DFT results

At the DFT-r2SCAN level, the point defect Mg$_{\mathrm{Ga}}^{0}$ in MgGaAlO$_{4}$ (space group Cm, no. 8) (simulation box of 28 atoms) shows an average outward displacement of the defect's nearest neighbors of 0.054 Å and a largest displacement magnitude among host-lattice atoms of 0.078 Å.

At the DFT-r2SCAN level, a neutral C vacancy (site 3 of 3) in TiTaNb2C3 (space group R3m) (28-atom cell) shows an average outward displacement of the defect's nearest neighbors of 0.073 Å and a largest displacement magnitude among host-lattice atoms of 0.100 Å.

At the DFT-PBEsol level, the point defect Tl$_{\mathrm{Rb}}^{0}$ in RbTl$_{3}$I$_{4}$ (space group Cmmm, no. 65) (simulation box of 32 atoms) shows an average outward displacement of the defect's nearest neighbors of -0.090 Å and a largest displacement magnitude among host-lattice atoms of 0.100 Å.

At the DFT-r2SCAN level, the point defect v$_{\mathrm{Mg}}^{0}$ (site 7 of 7) in Mg$_{14}$GaSn (space group Amm2, no. 38) (simulation box of 32 atoms) shows an average outward displacement of the defect's nearest neighbors of -0.041 Å and a largest displacement magnitude among host-lattice atoms of 0.215 Å.

At the r2SCAN+rVV10 level, the point defect Se$_{\mathrm{Ge}}^{0}$ (site 2 of 3) in Ge$_{3}$Sb$_{2}$Se$_{2}$Te$_{4}$ (space group Cm, no. 8) (simulation box of 33 atoms) shows an average outward displacement of the defect's nearest neighbors of 0.244 Å and a largest displacement magnitude among host-lattice atoms of 0.260 Å.

According to DFT-r2SCAN, a neutral As vacancy (next to 3 Mg and 6 Ru) in MgRuAs (space group P-62m) (54-atom cell) has an average outward displacement of the defect's nearest neighbors of -0.107 Å and a largest displacement magnitude among host-lattice atoms of 0.817 Å.

At the DFT-r2SCAN level, the point defect v$_{\mathrm{Se}}^{0}$ in Cd$_{6}$SSe$_{2}$Te$_{3}$ (space group P$\bar{4}$m2, no. 115) (simulation box of 24 atoms) shows an average outward displacement of the defect's nearest neighbors of 0.004 Å and a largest displacement magnitude among host-lattice atoms of 0.825 Å.

At the rVV10 level, a neutral S-on-I antisite (3-fold site) in Sb2SSeI2 (space group Pm) (24-atom cell) shows an average outward displacement of the defect's nearest neighbors of -0.230 Å and a largest displacement magnitude among host-lattice atoms of 0.304 Å.

According to DFT-r2SCAN, the point defect v$_{\mathrm{O}}^{0}$ (next to 1 Hf and 1 Zr) in Ba$_{3}$Hf$_{2}$ZrO$_{9}$ (space group P$\bar{3}$m1, no. 164) (simulation box of 45 atoms) has an average outward displacement of the defect's nearest neighbors of 0.008 Å and a largest displacement magnitude among host-lattice atoms of 0.035 Å.

According to DFT-PBEsol, a neutral U vacancy in U2Ir2Sn (space group P4/mbm) (30-atom cell) has an average outward displacement of the defect's nearest neighbors of 0.056 Å and a largest displacement magnitude among host-lattice atoms of 0.176 Å.

At the DFT-r2SCAN level, the point defect Ni$_{\mathrm{Ti}}^{0}$ in TiCo$_{2}$NiSi$_{2}$ (space group Pmn2$_{1}$, no. 31) (simulation box of 24 atoms) (remark: doubtful: the result may have an error that comes from the set-up or the analysis) shows an average outward displacement of the defect's nearest neighbors of -0.023 Å.

According to DFT-PBEsol, the point defect Ge$_{\mathrm{Zn}}^{0}$ in Au$_{4}$ZnGe (space group Fddd, no. 70) (simulation box of 36 atoms) has an average outward displacement of the defect's nearest neighbors of 0.042 Å and a largest displacement magnitude among host-lattice atoms of 0.072 Å.

At the DFT-r2SCAN level, the point defect v$_{\mathrm{Pd}}^{0}$ (site 2 of 5) in MgZr$_{3}$Pd$_{12}$ (space group P4/mmm, no. 123) (simulation box of 32 atoms) shows an average outward displacement of the defect's nearest neighbors of -0.032 Å and a largest displacement magnitude among host-lattice atoms of 0.052 Å.

At the DFT-r2SCAN level, the point defect v$_{\mathrm{Sc}}^{0}$ (12-fold site) in Sc$_{2}$Pd$_{2}$Ge$_{3}$ (space group P2$_{1}$/m, no. 11) (simulation box of 28 atoms) shows an average outward displacement of the defect's nearest neighbors of -0.034 Å and a largest displacement magnitude among host-lattice atoms of 0.122 Å.

At the DFT-r2SCAN level, the point defect Al$_{\mathrm{Ti}}^{0}$ (next to 3 Al, 3 Cu and 6 Ti) in Ti$_{2}$CuAl$_{3}$ (space group P3m1, no. 156) (simulation box of 24 atoms) shows an average outward displacement of the defect's nearest neighbors of -0.001 Å and a largest displacement magnitude among host-lattice atoms of 0.070 Å.

At the DFT-r2SCAN level, the point defect Nb$_{\mathrm{Ta}}^{0}$ (3-fold site) in TaNbC$_{2}$ (space group P31m, no. 157) (simulation box of 36 atoms) shows an average outward displacement of the defect's nearest neighbors of 0.018 Å and a largest displacement magnitude among host-lattice atoms of 0.019 Å.

At the DFT-PBEsol level, the point defect v$_{\mathrm{Si}}^{0}$ (site 5 of 6) in Sn$_{3}$GeSi$_{6}$ (space group Cm, no. 8) (simulation box of 30 atoms) shows an average outward displacement of the defect's nearest neighbors of -0.433 Å and a largest displacement magnitude among host-lattice atoms of 1.267 Å.

According to DFT-r2SCAN, a neutral As-on-P antisite (site 4 of 5) in In6GaP5As2 (space group Cm) (42-atom cell) has an average outward displacement of the defect's nearest neighbors of 0.060 Å and a largest displacement magnitude among host-lattice atoms of 0.061 Å.

According to DFT-PBEsol, a neutral Sn vacancy in ZnSn4 (space group C2/c) (30-atom cell) has an average outward displacement of the defect's nearest neighbors of -0.065 Å and a largest displacement magnitude among host-lattice atoms of 0.346 Å.

According to DFT-r2SCAN, the point defect Rh$_{\mathrm{Pd}}^{0}$ (next to 10 Pd and 2 Rh) in RhPd$_{8}$ (space group I4/mmm, no. 139) (simulation box of 27 atoms) has an average outward displacement of the defect's nearest neighbors of -0.013 Å and a largest displacement magnitude among host-lattice atoms of 0.038 Å.

According to DFT-r2SCAN, the point defect v$_{\mathrm{S}}^{0}$ (site 2 of 2) in Zn$_{6}$S$_{5}$Se (space group P31m, no. 157) (simulation box of 36 atoms) has an average outward displacement of the defect's nearest neighbors of -0.230 Å and a largest displacement magnitude among host-lattice atoms of 0.611 Å.

At the DFT-PBEsol level, the point defect v$_{\mathrm{Ga}}^{0}$ (site 2 of 3) in InGa$_{5}$As$_{6}$ (space group P$\bar{4}$m2, no. 115) (simulation box of 24 atoms) shows an average outward displacement of the defect's nearest neighbors of -0.200 Å and a largest displacement magnitude among host-lattice atoms of 0.277 Å.

At the r2SCAN+rVV10 level, the point defect v$_{\mathrm{S}}^{0}$ (site 3 of 4) in W$_{2}$CrS$_{4}$Se$_{2}$ (space group P3m1, no. 156) (simulation box of 36 atoms) shows an average outward displacement of the defect's nearest neighbors of -0.068 Å and a largest displacement magnitude among host-lattice atoms of 0.208 Å.

According to DFT-r2SCAN, the point defect v$_{\mathrm{Al}}^{0}$ in AlB$_{2}$As$_{3}$ (space group P3m1, no. 156) (simulation box of 54 atoms) has an average outward displacement of the defect's nearest neighbors of -0.288 Å and a largest displacement magnitude among host-lattice atoms of 0.386 Å.